Q: What does rev-vdW-DF2 give for TaCl5* on Al-terminated Al3Ta(110) precovered by CH3* at 7.2 nm⁻² (slab cell with a surface area of 1.4 nm²) (remark: an adsorbed state may be short-lived; the layer has a lower arrangement that the search missed)?
A: The r_max(Ta–Cl), adsorbate-internal bonds is 2.34 Å.

Task: estimate the RPBE result for TiSi2 in Cmcm, orthorhombic (C49-type, a < c < b, tensile loading in the [010] direction, all other stress components zero).
Answer: tensile Cauchy stress σ at a strain of 27.5% 18.8 GPa

Task: estimate the HSE06 ΔSCF on r²SCAN+rVV10 geometries result for an N atom (in C6H16HfN2O; bonded to 2 C and Hf; N-C 1.45 Å, N-Hf 2.05 Å) of the adsorbed product of the step O-Hf(NEtMe)3* + O → O-HfO(NEtMe)2* + NEtMe (earlier: Hf(NEtMe)4 binds at O-H and loses NEtMe as HNEtMe) on α-cristobalite SiO2(101) with 4.9 single silanols per nm² (coverage 0.61 per nm²) (remark: not checked against measurements; the product may have lower forms).
Answer: XPS chemical shift of N 1s referenced to N bonded to 2 C and one Hf in TEMAHf vapor 0.69 eV

Task: estimate the HSE06 result for Ga on As's site next to Si on As's site in zinc-blende GaAs in F-43m (charge +1, spin 1, about Cs symmetry, nucleus: As with 4 Ga at 2.42 to 2.47 Å, 4.03 Å from the atom with the most spin, mean of 2 alike) (remark: the ground state is unsure; the isotropic part lacks core polarization; in a test radical the isotropic part was over 25% off the all-electron value).
Answer: ⁷⁵As isotropic hyperfine coupling constant a_iso 7.76 MHz and axial hyperfine interaction parameter b for ⁷⁵As (where A∥ = a + 2b) 11.1 MHz

Task: estimate the DD-RSH-CAM result for Fe_Mg in MgZn3Se4 in P-43m, cubic (alloy with an ordered atomic arrangement) (remark: this method missed its lab check on levels).
Answer: E_ZPL (electron capture, initial charge +1) 2.55 eV, dFC (electron capture, initial charge state +1) 0.31 eV, average vibrational quantum for electron capture by a centre of charge +1 26 meV, lower bound to the Huang-Rhys S factor for electron capture at a centre in charge state +1 12.1, classical barrier height Eb for radiationless electron capture at defect charge +1 4.03 eV and emission peak energy for radiative electron capture in charge state +1 2.24 eV

Task: estimate the harmonic transition-state theory on RPBE//rev-vdW-DF2 result for AlI3(ad) → AlI2(ad) + I(ad) on Al/Ir-terminated IrAl(110) precovered with 15.6 × 10¹⁴ Ir atoms/cm² (slab cell with a surface area of 1.02 nm²) (remark: may be too fast, as any rise to the separated fragments isn't counted).
Answer: log10 of the reactive uptake coefficient per gas-surface collision at T = 300 °C 0.0

Task: estimate the PBEsol result for Si_i in α-Ga2O3 in R-3c, rhombohedral (in the q = +4 charge state).
Answer: smallest eigenvalue of the on-site force-constant matrix of Si 26.1 eV/Å², middle eigenvalue of the on-site force-constant matrix of Si 26.1 eV/Å² and on-site IFC of Si (stiffest axis) 37.5 eV/Å²

Task: estimate the transition-state theory on RPBE with r²SCAN+rVV10's prefactor result for one adsorbed Co atom on a (111)-oriented Ir substrate compressed by 3% along both in-plane directions (remark: not checked against measurements).
Answer: per-path rate constant for hopping in the lowest-barrier direction at 25 °C 3.8e+09 s⁻¹, per-path rate constant for hopping in the lowest-barrier direction at 100 °C 1.3e+10 s⁻¹ and per-path rate constant for hopping in the lowest-barrier direction at 250 °C 5.7e+10 s⁻¹